Calculated properties

ordered Mg2.5Zn0.5Ga (P63/mmc, hexagonal) / r2SCAN / mean Bader charge (Mg): 1.43 e / mean Bader charge (Zn): -2.18 e / mean Bader charge (Ga): -2.50 e
S4Se2Ta2Ti (P3m1, trigonal) / r2SCAN+rVV10 / mean Bader charge (Ti): 1.63 e / mean Bader charge (Ta): 1.88 e / mean Bader charge (Se): -0.81 e / mean Bader charge (S): -0.94 e